HSE06 run on Mg2Sc2MoWO8 in C2/m, -0.75% uniaxial strain along [010] (remark: not the ground state) finished: V/N = 11.6 Å^3/atom